{"compound": "Ga2PdPtTi2", "space_group": "P-6m2", "system": "point defect Hg_Ga (next to 3 Pd, 2 Pt and 6 Ti), 25% Hg", "method": "WC", "D(E) averaged from about 0.4 eV below to about 0.4 eV above E_F [states/eV per atom]": 0.646}
{"compound": "Al8CuCo5Ni2", "space_group": "Amm2", "method": "BEEF-vdW", "D(E) averaged from about 0.4 eV below to about 0.4 eV above E_F [states/eV per atom]": 0.495, "spin polarisation near the Fermi level [%]": 6.19, "largest on-site spin moment [Bohr magnetons]": 0.515}
{"compound": "CaYAgAl", "space_group": "F-43m", "method": "HSE12", "D(E) averaged from about 0.4 eV below to about 0.4 eV above E_F [states/eV per atom]": 0.390}
{"compound": "Sn3InCuAu", "space_group": "P3m1", "system": "point defect Vac_In[0] (next to 1 Au, 1 Cu and 6 Sn), 36-atom cell", "method": "r2SCAN+SOC", "D(E) averaged from about 0.4 eV below to about 0.4 eV above E_F [states/eV per atom]": 0.386}
{"compound": "Ta2WMoSe8", "space_group": "P-6m2", "method": "rVV10", "D(E) averaged from about 0.4 eV below to about 0.4 eV above E_F [states/eV per atom]": 0.398}
{"compound": "ordered Hf0.2Zr0.8N", "space_group": "I4/mmm", "system": "point defect Nb_Zr (site 2 of 2), 25% Nb", "method": "hybrid DFT (HSE06)", "remark": "doubtful: the average over energy may be far from the value at the Fermi level itself, and can even change the other way", "D(E) averaged from about 0.4 eV below to about 0.4 eV above E_F [states/eV per atom]": 0.258}
{"compound": "NbV2", "space_group": "Fd-3m", "system": "Mo substituting for Nb, 1 in 8", "method": "hybrid DFT (HSE06)", "D(E) averaged from about 0.4 eV below to about 0.4 eV above E_F [states/eV per atom]": 0.976}
{"compound": "Al4Ga2N3As3", "space_group": "P3m1", "system": "point defect Hg_Al (next to 4 As), 1 in 12", "method": "hybrid DFT (HSE06)", "D(E) averaged from about 0.4 eV below to about 0.4 eV above E_F [states/eV per atom]": 0.091}
{"compound": "Ca5Sn2Sb", "space_group": "Fmmm", "method": "DFT (r2SCAN)", "D(E) averaged from about 0.4 eV below to about 0.4 eV above E_F [states/eV per atom]": 0.286}
{"compound": "Zn11IrLa", "space_group": "P-1", "system": "point defect Vac_Zn[0] (next to 1 Ir, 1 La and 12 Zn), 26-atom cell", "method": "hybrid DFT (HSE06)", "D(E) averaged from about 0.4 eV below to about 0.4 eV above E_F [states/eV per atom]": 0.309}
{"compound": "PdSn6Bi2", "space_group": "P31m", "system": "Pb substituting for Bi, 1 in 6", "method": "DFT (LDA)", "D(E) averaged from about 0.4 eV below to about 0.4 eV above E_F [states/eV per atom]": 0.445}
{"compound": "RhMnNb6", "space_group": "Pm-3", "method": "HISS", "D(E) averaged from about 0.4 eV below to about 0.4 eV above E_F [states/eV per atom]": 0.564}